First-principles data

Calculations on rhombohedral Ta2MoN3 in No. 155 with AM05 yield an electronic DOS in a window of about ±0.2 eV centered on the Fermi energy of 0.391 states/eV per atom.
With DFT (r2SCAN), we obtain for tetragonal Ba2CoAgC in No. 123 (at p = 3 GPa) an electronic DOS in a window of about ±0.2 eV centered on the Fermi energy of 0.532 states/eV per atom.
With PET-MAD-S 1.6+D3(BJ) (machine-learned potential), we obtain for trigonal Cd2HgZn3S6 in No. 156 (+1% isotropic strain within the (10-10) plane) a volume per atom of 22.3 Å³ per atom.
Calculations on Pt3ZnGa2 in P4/mmm with N12 yield a ΔH_f of -0.62 eV per atom.
Calculations on trigonal InAuNiSn in No. 156 with PBEsol+DMFT yield a max. long-lived d moment (PM state) of 0.068 μ_B, an instantaneous d-shell moment (maximum over sites) of 0.959 μ_B and an effective mass enhancement of 1.130.
With DFT (r2SCAN), we obtain for PbGe5Si2 in P3m1 a mass density of 5.411 g/cm^3, an average nearest-neighbor distance ⟨d_NN⟩ of 2.455 Å, a lattice parameter a of 4.050 Å, a lattice parameter c of 13.54 Å and a Pb-site bond length averaged over the 4 nearest neighbours of 2.652 Å.
With DFT (PBEsol), we obtain for tetragonal SrAl2Te4 in No. 97 (-0.75% isotropic strain within the (001) plane) (remark: without LO-TO splitting) a maximum zone-center phonon frequency (no LO-TO splitting) of 342 1/cm.
Calculations on chalcopyrite AgAlSe2 in No. 122 with DFT (r2SCAN) yield a ΔH_f of -0.74 eV per atom.